Calculated properties

According to r²SCAN on r²SCAN+rVV10 geometries, a C atom (bonded to 2 C and F; one of 2 alike) of intact adsorbed hexafluorobutadiene on F-terminated amorphous Al2O3 (7.2 F nm⁻²) (adsorption density 0.90 nm⁻²) (remark: one small patch, and a learned potential made the glass; the surface is metastable, as it has a lower form) has a Bader charge of C (ground state) of 0.85 e, a Bader charge of C (with the core hole, counting its charge) of -0.54 e, an adsorbate's gain of Bader electrons with the core hole (which overstates the charge transfer) of 0.06 and a range of the initial-state C 1s shifts over the like atoms (highest less lowest) of 0.31 eV.
According to r²SCAN on r²SCAN+rVV10 geometries, a C atom (in C6H16NSi; bonded to H, N and 2 C; one of 2 alike) of reacted SiH3(NiPr2) (split into C6H16ClNSi (with Cl from the slab, with no bond to the surface) and H (on Ge)) on (2×1)-reconstructed Si0.5Ge0.5(100) with each dimer atom capped by a single Cl (adsorption density 0.82 nm⁻²) (remark: one random arrangement of the alloy; other products may be lower) has a Bader charge of C (ground state) of 0.41 e, a Bader charge of C (with the core hole, counting its charge) of -0.70 e and an adsorbate's gain of Bader electrons with the core hole (which overstates the charge transfer) of 0.07.
According to r²SCAN on r²SCAN+rVV10 geometries, a C atom (in C4H12NSi; bonded to 3 H and C; one of 2 alike) of reacted SiH2(NEt2)2 (split into C4H12NSi (on Si) and C4H10N (on Si)) on clean Si(100)-p(2×2) with buckled dimers (adsorption density 0.42 nm⁻²) (remark: other products may be lower) has a Bader charge of C (ground state) of 0.05 e, a Bader charge of C (with the core hole, counting its charge) of -1.13 e, an adsorbate's gain of Bader electrons with the core hole (which overstates the charge transfer) of 0.23 and a range of the initial-state C 1s shifts over the like atoms (highest less lowest) of 0.20 eV.
At the r²SCAN on r²SCAN+rVV10 geometries level, a C atom (in C11H19O2; bonded to O and 2 C; one of 2 alike) of reacted 2,2,6,6-tetramethyl-3,5-heptanedione (enol) (split into C11H19O2 (on Zr) and H (on O)) on OH-terminated m-ZrO2(-111) (4.5 bridging OH nm⁻²) (adsorption density 0.56 nm⁻²) (remark: other products may be lower) shows a Bader charge of C (ground state) of 0.77 e and a range of the initial-state C 1s shifts over the like atoms (highest less lowest) of 0.16 eV.